{"compound": "CdPbSeTe", "space_group": "P3m1, #156", "method": "PET-OMat-S+D3(BJ) (machine-learned potential)", "remark": "without LO-TO splitting", "highest phonon wavenumber at q = 0 (without LO–TO splitting) [cm-1]": 166}
{"compound": "AgTlGeF6", "space_group": "P312, #149", "system": "-3% biaxial strain in the (0001) plane", "method": "HSE06", "computed min. direct gap [eV]": 4.958}
{"compound": "Ag2Au", "space_group": "I4/mmm, #139", "system": "+1% biaxial strain in the (001) plane", "method": "r2SCAN", "density of states N(E) averaged over approximately EF ± 0.2 eV [states/eV per atom]": 0.264, "average vF [10⁵ m/s]": 12.32, "energy difference ΔE with respect to the unstrained lattice [meV/atom]": 0.864, "half-trace of the in-plane stress tensor (compression negative) [GPa]": 0.561}
{"compound": "GaSnSe3", "space_group": "P-31m, #162", "system": "+1.5% biaxial strain in the (0001) plane", "method": "r²SCAN+D3(BJ)", "remark": "without LO-TO splitting", "highest phonon wavenumber at q = 0 (without LO–TO splitting) [cm-1]": 231}
{"compound": "Sc3Te2Se", "space_group": "P-3m1", "method": "PBEsol", "density of states N(E) averaged over approximately EF ± 0.2 eV [states/eV per atom]": 0.740}
{"compound": "La2YGa", "space_group": "P4/mmm", "method": "LDA", "average vF [10⁵ m/s]": 2.833}
{"compound": "Cu3Co", "space_group": "Pm-3m", "method": "PET-OMat-S (machine-learned potential)", "cell volume per atom [Å³/atom]": 11.6}
{"compound": "BaLaCuSe4", "space_group": "I4mm", "method": "HSE06", "lowest zone-center optical phonon frequency (negative if imaginary) [cm-1]": 56.21}